TASK predicts that C on O's site with added H near the interface of amorphous Al2O3 on amorphous InGaZn4O7 (1.9 Å into the amorphous InGaZn4O7 from interface 1) (remark: one site in one model; one charge is only metastable; the glass itself may hold the carrier; the passivant doesn't stay bonded at the defect; includes a wider rearrangement of the stack; an unsure charge correction; the same calculation in HSE06 missed its lab check) has a defect level (+5/+4) above EV of a-InGaZn4O7 of 2.58 eV.
TASK predicts that a Zn vacancy close to the interface between an amorphous HfO2 layer and the amorphous InGaZn4O7 beneath it (2.2 angstroms inside the InGaZn4O7 (amorphous) from interface 1) (remark: one site in one model; a metastable level in HSE06; the glass itself may hold the carrier; the defect moves or rebonds away from this site; includes a wider rearrangement of the stack; a lower state of another sort isn't counted; the same calculation in HSE06 missed its lab check) has a defect level (+1/0) above EV of a-InGaZn4O7 of 0.52 eV.